1. a-InGaZnO4 model prepared by cooling at 3 K/ps, In atom (bonded to 5 O; 3.73 Å from the defect) at an O vacancy holding two H (charge +2; as one H on metal and a hydroxyl; the missing O was bonded to 3 Ga; nearest metals Ga at 1.6 Å, Ga at 2.1 Å, Ga at 2.7 Å, Ga at 2.9 Å and In at 3.4 Å): HSE06 on r²SCAN geometries (remark: such values missed their lab check, which had only other elements; a learned potential made the glass; includes a lasting rearrangement of the glass) ¹¹⁵In nuclear quadrupole coupling constant (C_Q) -233 MHz